Calculated properties

transition-state theory on r2SCAN+rVV10 (no better than guessing on published processes) run on bare W(110) vs. amorphous Si3N4, NH2 and NH densities 4.3 and 4.3 nm⁻², initial uptake of HfI4 after the inhibitor bis(dimethylamino)dimethylsilane (100 Pa; a full layer wherever it stays), partial pressure of the precursor: 10 Pa (remark: this method missed its lab check on sticking probabilities; first steps on ideal surfaces, not a film's selectivity; one patch of a glass that a learned potential made; the limits are for a further step that takes 1 s or no time; the slab has a lower form; this approach missed its lab check on selectivity; uptake on Si3N4 may be too high; uptake on W(110) is rough) finished: lower limit of log10 of the uptake rate on W(110) over that on Si3N4 (150 °C) = -11.0, lower limit of log10 of the uptake rate on W(110) over that on Si3N4 (250 °C) = -9.8, lower limit of log10 of the uptake rate on W(110) over that on Si3N4 (350 °C) = -8.9, upper limit of log10 of the uptake rate on W(110) over that on Si3N4 (150 °C) = -8.0, upper limit of log10 of the uptake rate on W(110) over that on Si3N4 (250 °C) = -7.5, upper limit of log10 of the uptake rate on W(110) over that on Si3N4 (350 °C) = -7.0